DFT results

Task: estimate the HSE06 on r²SCAN geometries result for a Zn atom (neighbours O at 1.95, 1.99 and 2.05 Å; nearest metal Ga at 2.67 Å; 1.63 Å from the defect) with the most spin in its sphere at an O vacancy (charge +1; the missing O was bonded to 1 Ga and 2 Zn; nearest metals Ga at 1.6 Å, Zn at 1.6 Å, Zn at 2.5 Å, Ga at 3.3 Å and Ga at 3.3 Å) in amorphous Ga-Zn oxide (Ga:Zn = 1:1) (remark: a learned potential made the glass; this form is never the stable one in HSE06).
Answer: Ns↑ − Ns↓ in the atom's PAW sphere 0.087 electrons, p component of the local spin magnetization in the PAW sphere 0.068 electrons and on-site d spin population (PAW sphere) 0.003 electrons

Task: estimate the LAK on r²SCAN geometries result for a Zn atom (neighbours O at 1.93, 1.99, 2.05 and 2.08 Å; H at 1.74 Å; nearest metal Zn at 3.09 Å; 1.74 Å from the defect) at an O vacancy holding two H (charge +1; as two H on metals; the missing O was bonded to 2 In, 1 Ga and 1 Zn; nearest metals In at 2.1 Å, Zn at 2.2 Å, Ga at 2.3 Å, In at 2.7 Å and Zn at 3.1 Å) in glassy InGaZnO₄ (remark: a learned potential made the glass; the structure isn't a minimum in HSE06; this form is never the stable one in HSE06).
Answer: Ns↑ − Ns↓ in the atom's PAW sphere -0.012 electrons, p component of the local spin magnetization in the PAW sphere 0.000 electrons and on-site d spin population (PAW sphere) 0.086 electrons

Task: estimate the r2SCAN result for an In atom (neighbours O at 2.06, 2.12, 2.15, 2.20 and 2.23 Å; nearest metal Ga at 2.99 Å; 4.3 Å from the defect) at an O vacancy (charge +1; the missing O was bonded to 2 In, 1 Ga and 1 Zn; nearest metals Zn at 2.1 Å, In at 2.2 Å, In at 2.3 Å, Ga at 2.5 Å and In at 3.3 Å) in amorphous indium gallium zinc oxide with an atomic ratio of In:Ga:Zn = 1:2:1 (remark: a learned potential made the glass; this form is never the stable one in HSE06).
Answer: Ns↑ − Ns↓ in the atom's PAW sphere 0.006 electrons, p component of the local spin magnetization in the PAW sphere 0.001 electrons and on-site d spin population (PAW sphere) 0.000 electrons

Task: estimate the r2SCAN result for a Ga atom (neighbours O at 1.85, 1.85, 1.86, 1.89 and 2.29 Å; nearest metal Ga at 3.00 Å; 3.01 Å from the defect) at interstitial H (charge 0; as H on metal; nearest metals Ga at 2.0 Å, Ga at 2.4 Å, Ga at 2.9 Å, Ga at 3.0 Å and Ga at 3.0 Å) in gallium zinc oxide (amorphous, 5 Ga per 1 Zn) (remark: a learned potential made the glass; this form is never the stable one in HSE06).
Answer: Ns↑ − Ns↓ in the atom's PAW sphere -0.001 electrons, p component of the local spin magnetization in the PAW sphere -0.001 electrons and on-site d spin population (PAW sphere) 0.001 electrons

Task: estimate the HSE06 on r²SCAN geometries result for an H atom (neighbours Ga at 1.69 Å (which has 4 O), Ga at 1.72 Å (3 O); nearest O at 2.54 and 2.59 Å) at an O vacancy holding one H (charge 0; as H on metal; the missing O was bonded to 3 Ga; nearest metals Ga at 1.6 Å, Ga at 2.0 Å, Ga at 2.1 Å, Ga at 3.3 Å and Ga at 3.4 Å) in glassy Ga₂O₃ (remark: a learned potential made the glass; this form is never the stable one in HSE06).
Answer: Ns↑ − Ns↓ in the atom's PAW sphere 0.026 electrons

Q: What does LAK on r²SCAN geometries give for a Zn atom (neighbours O at 1.97, 1.99 and 1.99 Å; H at 1.86 Å; nearest metal Ga at 2.57 Å; 1.86 Å from the defect) at an O vacancy holding one H (charge 0; as H on metal; the missing O was bonded to 2 In and 2 Zn; nearest metals Zn at 1.9 Å, In at 2.1 Å, In at 2.3 Å, Zn at 2.4 Å and Ga at 2.7 Å) in amorphous indium gallium zinc oxide with an atomic ratio of In:Ga:Zn = 2:1:2 (remark: a learned potential made the glass; it may ionize in a larger cell; this form is never the stable one in HSE06)?
A: The Ns↑ − Ns↓ in the atom's PAW sphere is 0.006 electrons, the p component of the local spin magnetization in the PAW sphere is 0.026 electrons and the on-site d spin population (PAW sphere) is 0.025 electrons.

Task: estimate the LAK on r²SCAN geometries result for an In atom (neighbours O at 2.13, 2.14, 2.16, 2.19 and 2.23 Å; nearest metal Ga at 3.02 Å; 4.88 Å from the defect) at an O vacancy holding one H (charge 0; as H on metal; the missing O was bonded to 2 In and 2 Ga; nearest metals Ga at 1.9 Å, Ga at 2.1 Å, In at 2.2 Å, In at 2.6 Å and Ga at 3.4 Å) in amorphous In-Ga oxide (In:Ga = 2:1) (remark: a learned potential made the glass; it may ionize in a larger cell; this form is never the stable one in HSE06).
Answer: Ns↑ − Ns↓ in the atom's PAW sphere 0.005 electrons, p component of the local spin magnetization in the PAW sphere 0.003 electrons and on-site d spin population (PAW sphere) 0.001 electrons

Q: What does LAK on r²SCAN geometries give for a Zn atom (neighbours O at 1.92, 1.97, 2.05 and 2.05 Å; H at 1.70 Å; nearest metal In at 2.91 Å; 1.7 Å from the defect) at interstitial H (charge 0; as H on metal; nearest metals Zn at 1.7 Å, Ga at 2.0 Å, Zn at 2.3 Å, Ga at 2.5 Å and Ga at 3.4 Å) in amorphous In-Ga-Zn oxide (In:Ga:Zn = 1:1:2) (remark: a learned potential made the glass; the structure isn't a minimum in HSE06; this form is never the stable one in HSE06)?
A: The Ns↑ − Ns↓ in the atom's PAW sphere is -0.011 electrons, the p component of the local spin magnetization in the PAW sphere is -0.007 electrons and the on-site d spin population (PAW sphere) is 0.088 electrons.

Q: What does LAK on r²SCAN geometries give for an H atom (neighbours Zn at 1.79 Å (which has 4 O), Zn at 1.97 Å (4 O), In at 2.18 Å (5 O); nearest O at 2.37 and 2.52 Å) at interstitial H (charge 0; as H on metal; nearest metals Zn at 1.8 Å, Zn at 2.0 Å, In at 2.2 Å, Zn at 3.1 Å and Zn at 3.1 Å) in indium zinc oxide (amorphous, 1 In per 2 Zn) (remark: a learned potential made the glass; the structure isn't a minimum in HSE06; this form is never the stable one in HSE06)?
A: The Ns↑ − Ns↓ in the atom's PAW sphere is 0.150 electrons.

Q: What does r2SCAN give for an O atom (neighbours In at 2.19 Å (which has 5 O), In at 2.19 Å (6 O), In at 2.23 Å (4 O), In at 2.38 Å (6 O); 2.92 Å from the defect) at an O vacancy (charge +1; the missing O was bonded to 4 In; nearest metals In at 1.9 Å, In at 2.1 Å, In at 2.4 Å, In at 2.9 Å and In at 3.7 Å) in indium zinc oxide (amorphous, 5 In per 1 Zn) (remark: a learned potential made the glass; it may ionize in a larger cell; this form is never the stable one in HSE06)?
A: The Ns↑ − Ns↓ in the atom's PAW sphere is 0.009 electrons and the p component of the local spin magnetization in the PAW sphere is 0.060 electrons.

Q: What does HSE06 on r²SCAN geometries give for an In atom (neighbours O at 2.08, 2.09, 2.15, 2.16 and 2.33 Å; nearest metal Zn at 3.11 Å; 3.46 Å from the defect) at interstitial H (charge 0; as H on metal; nearest metals Zn at 1.7 Å, Zn at 1.8 Å, Zn at 2.5 Å, Zn at 2.8 Å and Zn at 2.8 Å) in indium zinc oxide (amorphous, 1 In per 3 Zn) (remark: a learned potential made the glass; the structure isn't a minimum in HSE06; this form is never the stable one in HSE06)?
A: The Ns↑ − Ns↓ in the atom's PAW sphere is -0.001 electrons, the p component of the local spin magnetization in the PAW sphere is -0.001 electrons and the on-site d spin population (PAW sphere) is 0.000 electrons.

Q: What does r2SCAN give for an O atom (neighbours Ga at 1.90 Å (which has 3 O), Ga at 1.91 Å (4 O), Zn at 2.03 Å (4 O), Zn at 2.36 Å (4 O); 2.59 Å from the defect) at an O vacancy (charge +1; the missing O was bonded to 2 Ga and 1 Zn; nearest metals Ga at 1.7 Å, Ga at 1.7 Å, Zn at 2.0 Å, Zn at 3.1 Å and Zn at 3.5 Å) in amorphous indium gallium zinc oxide with an atomic ratio of In:Ga:Zn = 1:3:6 (remark: a learned potential made the glass; this form is never the stable one in HSE06)?
A: The Ns↑ − Ns↓ in the atom's PAW sphere is 0.009 electrons and the p component of the local spin magnetization in the PAW sphere is 0.039 electrons.

Task: estimate the LAK on r²SCAN geometries result for an O atom (neighbours Ga at 1.83 Å (which has 4 O), Ga at 1.88 Å (4 O), In at 2.09 Å (4 O); 2.98 Å from the defect) at an O vacancy (charge +1; the missing O was bonded to 1 In and 2 Ga; nearest metals Ga at 1.8 Å, In at 2.0 Å, Ga at 2.5 Å, Ga at 3.4 Å and Ga at 3.5 Å) in indium gallium oxide (amorphous, 1 In per 5 Ga) (remark: a learned potential made the glass).
Answer: Ns↑ − Ns↓ in the atom's PAW sphere 0.008 electrons and p component of the local spin magnetization in the PAW sphere 0.056 electrons

Q: What does HSE06 on r²SCAN geometries give for an In atom (neighbours O at 2.09, 2.10, 2.11, 2.16 and 2.22 Å; nearest metal Zn at 2.98 Å; 4.83 Å from the defect) at an O vacancy (charge +1; the missing O was bonded to 1 Ga and 2 Zn; nearest metals Ga at 1.8 Å, Zn at 2.0 Å, Zn at 2.3 Å, Zn at 3.1 Å and Zn at 3.1 Å) in amorphous indium gallium zinc oxide with an atomic ratio of In:Ga:Zn = 1:1:4 (remark: a learned potential made the glass; this form is never the stable one in HSE06)?
A: The Ns↑ − Ns↓ in the atom's PAW sphere is 0.004 electrons, the p component of the local spin magnetization in the PAW sphere is 0.002 electrons and the on-site d spin population (PAW sphere) is 0.001 electrons.

Task: estimate the LAK on r²SCAN geometries result for an In atom (neighbours O at 2.08, 2.14, 2.16, 2.18 and 2.25 Å; nearest metal In at 3.27 Å; 4.51 Å from the defect) at an O vacancy (charge +1; the missing O was bonded to 2 In and 1 Ga; nearest metals In at 1.9 Å, In at 2.1 Å, Ga at 2.3 Å, In at 3.3 Å and In at 3.7 Å) in amorphous indium gallium zinc oxide with an atomic ratio of In:Ga:Zn = 3:1:2 (remark: a learned potential made the glass; it may ionize in a larger cell; this form is never the stable one in HSE06).
Answer: Ns↑ − Ns↓ in the atom's PAW sphere 0.004 electrons, p component of the local spin magnetization in the PAW sphere 0.002 electrons and on-site d spin population (PAW sphere) 0.001 electrons

Task: estimate the HSE06 on r²SCAN geometries result for an In atom (neighbours O at 2.07, 2.08, 2.12 and 2.25 Å; nearest metal Ga at 2.96 Å; 2.14 Å from the defect) with the most spin in its sphere at an O vacancy (charge +1; the missing O was bonded to 2 In and 1 Ga; nearest metals Ga at 1.8 Å, In at 2.1 Å, In at 2.4 Å, In at 2.8 Å and Ga at 3.4 Å) in amorphous indium gallium zinc oxide with an atomic ratio of In:Ga:Zn = 2:1:1 (remark: a learned potential made the glass; this form is never the stable one in HSE06).
Answer: Ns↑ − Ns↓ in the atom's PAW sphere 0.077 electrons, p component of the local spin magnetization in the PAW sphere 0.067 electrons and on-site d spin population (PAW sphere) 0.011 electrons